Computed values

β-Si₃N₄(0001) surface with 6.0 NH₂ and 6.0 NH groups per nm², etch step (*N)2(*NH)SiF + MeOH(g) → (*N)2SiF(OCH3)···*NH2 (MeOH adding across the Si-N back bond (to *NH)), 1.50 nm^2 surface supercell by r2SCAN+rVV10 (remark: this method missed its lab check on barriers) -> activation energy from the adsorbed state 1.88 eV, ΔE_TS (relative to the separated reactants) 1.37 eV, E_b,rev 0.80 eV
amorphous In-Ga-Zn oxide (In:Ga:Zn = 1:4:1), O atom (bonded to 3 Ga; to 1 In and 3 Ga without the defect; 3.04 Å from the defect) at interstitial H (charge +1; as a hydroxyl; nearest metals Ga at 2.4 Å, Ga at 2.6 Å, In at 2.6 Å, Ga at 2.8 Å and Ga at 2.9 Å) by LAK on r2SCAN geometries (remark: such values missed their lab check; a learned potential made the glass; includes a lasting rearrangement of the glass) -> ¹⁷O C_Q 5.67 MHz
AlH₂(N(CH₃)₃) adsorbed on the Rh (111) facet by rev-vdW-DF2 -> net charge of the adsorbed species by Bader analysis 1.39 e, Δφ on adsorption at 1.01 nm² per adsorbate -2.40 eV, largest harmonic frequency of the adsorbed species 3043 1/cm
gas-phase ion-pair formation e⁻ + CH2NHMe → MeN=CH2⁺ + H⁻ + e⁻, parent molecule: methylaminomethyl radical by B2GP-PLYP-D3(BJ)//ωB97X-D3(BJ) (remark: not checked against measurements) -> minimum energy thermochemically required for the reaction at 0 K 9.94 eV
Sn interstitial in a-Ru₅₀Ta₅₀, inserted into the largest voids, then relaxed, average over sites by RPBE on r2SCAN geometries (remark: not checked against measurements; a learned potential made the glass; other atoms move most in some hops; some hops end in hardly any well) -> transition-state solution energy for the easiest hop, relative to bulk tin 2.09 eV
O vacancy capturing one H in amorphous In-Ga-O (In:Ga = 1:5), averaged over 9 sites with In1Ga2 surroundings by DFT-HSE06 (remark: a learned potential made the glass; not checked against measurements; leaves out levels buried in the valence band; some of its traps are shallow in r2SCAN, and may ionise in a larger cell) -> position of the filled Kohn-Sham defect state relative to the CBM, q = -1 -1.29 eV
adsorbate-free Cu (111) facet, Si atom (bonded to 3 C and Cl) of intact adsorbed SiMe3Cl, at a coverage of 1.14/nm² by r2SCAN+rVV10 -> d_min(Si–C) 1.85 Å, max. Si-C bond distance 1.86 Å, bond distance R(Si–Cl) 2.12 Å, height above the topmost non-hydrogen atom of the adsorbate-free surface 3.9 Å
bare (0001) face of ruthenium, reaction HfCp(NMe2)3 → Hf(C5H5)(NMe2)2* + NMe2* (HfCp(NMe2)3 = (cyclopentadienyl)tris(dimethylamido)hafnium) at a full inhibitor layer of butanal (bound by butanal → C4H7O* + ½ H2; 3.8 per nm²), less one molecule per cell,, surface cell area 1.57 nm², p = 10 Pa by transition-state theory on rev-vdW-DF2//r2SCAN+rVV10 (remark: not checked against measurements; from a constrained structure, not a true saddle; the inhibitors move aside, over an unknown barrier; the product can fall back, so it assumes a further step that takes 1 s; the top may be a constrained point on the way into the layer; with estimated vibrations) -> log10(r_net / s⁻¹) per site at 150 °C, competing reactions neglected -12.2, log10(r_net / s⁻¹) per site at 250 °C, competing reactions neglected -12.1, log10(r_net / s⁻¹) per site at 350 °C, competing reactions neglected -13.4
a-In–Ga–Zn–O with cation ratio In:Ga:Zn = 1:3:2, O atom (bonded to 2 Ga and 1 Zn; 3.06 Å from the defect) at an O vacancy (charge 0; the missing O was bonded to 3 Ga; nearest metals Ga at 1.4 Å, Ga at 1.7 Å, Ga at 1.9 Å, Zn at 3.5 Å and Zn at 3.5 Å) by HSE06 on r2SCAN geometries (remark: such values missed their lab check; a learned potential made the glass) -> ¹⁷O C_Q 6.66 MHz
an interstitial O2 molecule in amorphous InGaZnO4 of low density (5.53 g/cm³), mean over sites beside voids by DFT-r2SCAN (remark: a learned potential made the glass; not checked against measurements, and a related check on crystals missed) -> (2−/0) thermodynamic transition level below the conduction band edge 0.19 eV, (−/0) thermodynamic transition level below the conduction band edge 0.24 eV, (2−/−) thermodynamic transition level below the conduction band edge 0.14 eV
Si, Os interstitial (Osᵢ), total magnetic moment 1 μB for q = +1 and 2 μB for q = 0 by HISS (remark: this method missed its lab check) -> (0/+) thermodynamic transition level above the valence band edge 0.50 eV, (0/+) thermodynamic transition level below the conduction band edge 0.92 eV; vs observed: Si (Fd-3m): defect level above the valence band = 0.3 eV (for Os, donor, probably interstitial), defect level above the valence band = 0.3 eV (for Os, donor, interstitial (uncertain))
α-cristobalite SiO2(101) with 4.9 single silanols per nm², surface O atom (bonded to Si, and to Si of the adsorbate; 0.1 Å above the adsorbate-free surface's top heavy atom) beside the adsorbed product of the step O-SiH2I* + H2O → O-SiH2(OH)* + HI (earlier: SiH2I2 binds at O-H and loses I as HI), coverage 0.61 per nm² by r2SCAN ΔSCF on r2SCAN+rVV10 geometries (remark: its lab check passed, but had no case like this; the product may have lower forms) -> O 1s core-level binding energy (CLBE, from the surface's pre-adsorption vacuum level, aligned to one measured peak) 537.98 eV, O 1s chemical shift referenced to the substrate's own O 1s line 0.00 eV, initial-state contribution to the O 1s core-level shift relative to the substrate peak -0.14 eV, O 1s XPS shift due to final-state effects, measured from the substrate's own peak 0.14 eV
clean TiN(100) vs. a-SiO₂ with 4.1 OH/nm², initial uptake of tricarbonyl(trimethylenemethane)ruthenium after the inhibitor pyridine (100 Pa; a layer with a one-molecule gap in each cell wherever it stays), partial pressure of the precursor: 10 Pa by transition-state theory on optB88-vdW//r2SCAN+rVV10 (no better than guessing on published processes) (remark: r2SCAN+rVV10 missed its lab check on sticking probabilities; first steps on ideal surfaces, not a film's selectivity; one patch of a glass that a learned potential made; the limits are for a further step that takes 1 s or no time; the reference surface relaxed to a lower form; the slab has a lower form; this approach missed its lab check on selectivity; uptake on TiN(100) may be too low) -> lower limit of the base-10 logarithm of the rate of uptake on TiN(100) relative to that on SiO₂ at 250 °C -14.7, lower limit of the base-10 logarithm of the rate of uptake on TiN(100) relative to that on SiO₂ at 350 °C -14.2, upper bound on log10(r_TiN(100)/r_SiO₂) at 250 °C -11.3, upper bound on log10(r_TiN(100)/r_SiO₂) at 350 °C -7.6
unsupported 6-cation-layer (001) slab cleaved from ferroelectric o-HfO₂ (Pca21), polarization along c, per 26 Å² cell: 1 H₂O on each side, 1 H⁺ removed from the positive side and added to the negative side by r2SCAN+rVV10 (remark: not checked against measurements) -> interlayer relaxation between cation layers 1 and 2 relative to the bulk (numbered from the positive polar surface) -4.0 %, interlayer relaxation between cation layers 2 and 3 relative to the bulk (numbered from the positive polar surface) -0.6 %, interlayer relaxation between cation layers 3 and 4 relative to the bulk (numbered from the positive polar surface) -0.5 %, interlayer relaxation between cation layers 4 and 5 relative to the bulk (numbered from the positive polar surface) 0.1 %, interlayer relaxation between cation layers 5 and 6 relative to the bulk (numbered from the positive polar surface) -0.8 %
an isolated pair of neutral Lu and W atoms, lowest electronic state found, relative to the separate atoms by scalar-relativistic ωB97M-V (remark: not checked against measurements) -> interaction energy at a separation of 0.4 Å 9987.1 eV, interaction energy at a separation of 0.45 Å 6952.2 eV, interaction energy at a separation of 0.5 Å 4899.9 eV, interaction energy at a separation of 0.6 Å 2499.0 eV, interaction energy at a separation of 0.7 Å 1333.6 eV, interaction energy at a separation of 0.8 Å 750.8 eV
MeNH2 adsorbed on bare NiSi(010), in the setting Pnma, whose b is the shortest axis, coverage 0.89 per nm², intact by r2SCAN+rVV10 (remark: the thin slab distorts; the surface is metastable, as it has a lower form) -> shortest bond from adsorbate N to surface Si 1.93 Å, largest change in C-N bond length on adsorption 0.022 Å, largest change in N-H bond length on adsorption 0.012 Å, largest change in C-H bond length on adsorption -0.009 Å
CH₃Cl* → CH₃* + Cl* on the Si-terminated TaSi₂(10-12) surface by RPBE//rev-vdW-DF2 (remark: not checked against measurements) -> reaction energy relative to isolated adsorbed species, without coadsorbate interactions -1.59 eV
gas-phase dissociative electron attachment e⁻ + SiMe2(NMe2)2 → SiMe(NMe2)2 + CH3⁻ by CCSD(T)//ωB97X-D3(BJ) (remark: not checked against measurements) -> minimum energy thermochemically required for the reaction at 0 K 3.86 eV
self-supporting (112)-cut sheet of tetragonal anatase (I41/amd) TiO₂ made up of 6 layers of cations, with 1 adsorbed HF per face in a 29 Å² surface unit cell by HSE06 on r2SCAN+rVV10 geometries (remark: not checked against measurements; these methods wrongly put other TiO2 phases below rutile) -> total energy referenced to the bulk P42/mnm rutile phase and isolated HF molecules (T = 0 K) -68.1 meV per cation, bulk energy of the corresponding polymorph with respect to rutile (P42/mnm) -91.7 meV per cation
4H-SiC [P63mc], interstitial C next to interstitial H, 4H polytype, charge 0, spin 1/2, about Cs symmetry, nucleus: Si with 4 C at 1.78 to 1.90 Å, 1.78 Å from the atom with the most spin by PBEsol on HSE06 geometries -> spin-up minus spin-down electron count in the atom's Voronoi cell 0.035 electrons
SnO₂ (space group P42/mnm) with 3.12% of the Sn atoms replaced by Zr (8.6×10²⁰ cm⁻³), neutral dopants in a periodic supercell, undoped r2SCAN lattice parameters, without SOC by HSE06 on r2SCAN geometries (remark: not checked against measurements) -> number of free carriers each dopant contributes to the host bands 0.00, theoretical host E_g without dopants 2.827 eV, theoretical HOMO–LUMO gap of the doped supercell over the sampled k-points 2.963 eV
one Ag atom on free-standing monolayer 1H-MoS2 with Re in place of one Mo by RPBE on r2SCAN+rVV10 geometries (remark: the same calculation in r2SCAN+rVV10 missed its lab check) -> depth of the deepest binding site below the free-atom energy (positive if bound) 0.35 eV, transition-state energy relative to the isolated atom, for passage through the sheet 5.66 eV, lowest-energy-site energy with respect to an adatom on the pristine monolayer -0.19 eV, transition-state energy for passing through the sheet, relative to an adatom on the pristine sheet 5.82 eV
Si substituting for one Nb atom at a depth of 3.3 Å in Si-terminated NbSi₂(10-12) by r2SCAN+rVV10 on rescaled rev-vdW-DF2 geometries (remark: the same calculation in rev-vdW-DF2 missed its lab check on pure metals) -> formation energy of substitutional Si on the Nb site (referenced to the elemental solids) 3.88 eV, segregation energy E_seg with respect to the same type of site at a depth of 4.1 Å (negative if this site is favoured) -0.55 eV
hexagonal MoP [P-6m2], vacancy-assisted Al migration, substitutional on the P site, paired with V_P by optB86b-vdW on r2SCAN geometries (remark: the same calculation in r2SCAN missed its lab check) -> diffusion activation energy at constant vacancy concentration 1.93 eV